First-principles data

Compound & Space group & System & Method & Result \\
\hline
Al3 Hf2 Ir1 & No. 166 & neutral aluminum on the hafnium site (Al$_\text{Hf}$), 24 atoms per supercell & DFT-r2SCAN & density of states within about 0.4 eV of the Fermi level 0.563 states/eV per atom \\
Ag4 Ba2 In1 Sn3 & No. 21 & aluminum substitutional on tin (Al$_\text{Sn}$) (5-fold site), 1 out of 9 & DFT-r2SCAN & density of states within about 0.4 eV of the Fermi level 0.486 states/eV per atom \\
fluorite-type PtSn$_2$ & - & lutetium substitutional on platinum (Lu$_\text{Pt}$), 1 out of 8 & DFT-r2SCAN & density of states within about 0.4 eV of the Fermi level 0.356 states/eV per atom \\
Nb1 Ni8 Pt3 & No. 156 & neutral boron interstitial defect (B$_\text{i}$), 36 atoms per supercell & BEEF-vdW & density of states within about 0.4 eV of the Fermi level 1.243 states/eV per atom; spin polarisation near the Fermi level -26.65 %; net spin moment of the cell 7.854 μB; largest spin moment on one atom 0.483 μB \\
N7 Nb4 Ta3 & No. 38 & hafnium substitutional on niobium (Hf$_\text{Nb}$) (site 4 of 4), 25% Hf-doped & rev-vdW-DF2 & density of states within about 0.4 eV of the Fermi level 0.250 states/eV per atom \\
Cu5S4 & I-42m & neutral Cu vacancy (site 1 of 3), 36-atom cell & DFT-PBEsol & density of states within about 0.4 eV of the Fermi level 0.676 states/eV per atom \\
Ta$_2$AlC MAX phase & - & iridium substitutional on tantalum (Ir$_\text{Ta}$), 1 out of 16 & optB86b-vdW & density of states within about 0.4 eV of the Fermi level 0.364 states/eV per atom \\
La4 Sb1 Se3 & No. 47 & chlorine substitutional on selenium (Cl$_\text{Se}$) (site 2 of 2), 1 out of 12 & DFT-HSE06 & density of states within about 0.4 eV of the Fermi level 0.461 states/eV per atom \\
As1 C2 Ti3 & No. 194 & neutral titanium vacancy defect (Vac$_\text{Ti}$) (6-fold site), 48 atoms per supercell & r²SCAN+D3(BJ) & density of states within about 0.4 eV of the Fermi level 0.396 states/eV per atom \\
Co1 Ga1 Nb1 Rh1 & No. 119 & tin substitutional on gallium (Sn$_\text{Ga}$), 12.5% Sn-doped & MS-PBEl & density of states within about 0.4 eV of the Fermi level 0.579 states/eV per atom \\
P1 Se1 Y1 Zr1 & No. 160 & neutral yttrium vacancy defect (Vac$_\text{Y}$), 28 atoms per supercell & v2-sregTM & density of states within about 0.4 eV of the Fermi level 0.378 states/eV per atom \\
C1 Sc1 Sn1 Zr1 & No. 164 & - & DFT (LDA) & density of states within about 0.4 eV of the Fermi level 0.387 states/eV per atom \\